DFT results

Compound; Symmetry; Case; Method; Remark; E_vac − E_VBM [eV]
Ge₆TeSe₅(0 1 0) slab; Cm; 17.8 Å thick layer; PBE0@PBE; -; 5.38
barium chromate(0 0 1) slab; Cmcm; 7.9 Å thick layer; optB88-vdW; -; 6.86
Cd₄SnS₄Se(11-20) slab; R3m; 3.9 Å thick layer; r²SCAN; -; 6.05
RbKAg2Te2; P-3m1; (11-20) surface, 9.5 Å film; SG4; -; 4.28
RbSnCl2I; P-1; (110) surface, 9.2 Å film; r²SCAN; -; 6.37
PbO; P212121; (010) surface, 8.2 Å film; GGA-PBEsol; -; 4.48
LiCdPSe₄(1 0 0) slab; I-4; 9.3 Å thick layer; HSE; -; 6.47
MgHg2SeTe2; Cm; (010) surface, 9.0 Å film; PBEsol+D3; -; 5.39
SrNiTeO₆(11-20) slab; P312; 7.5 Å thick layer; r²SCAN; doubtful: the cells may be in different spin or electronic states, so their differences needn't come from the stated change; 6.30
SrGeOSe₂(1 0 0) slab; P2₁2₁2₁; 7.0 Å thick layer; r²SCAN; -; 5.71
NaAuC₂(1 1 0) slab; P4/mmm; 10.5 Å thick layer; r2SCAN+D3(BJ); -; 5.58
Ca₂CdBi₂(0 1 0) slab; Cmc2₁; 17.5 Å thick layer; vdW-DF3-opt1; -; 3.36